Calculations on orthorhombic barium disilicide (uniaxial strain ε = +1% along [001]) with r²SCAN (remark: doubtful) yield an average high-frequency dielectric constant of 10.21 and a mean long-wavelength refractive index of 3.195.